DFT results

Calculations on a (10-10)-oriented hexagonal SrPtSn surface (P-62m) with PBEsol yield a WF of 2.60 eV.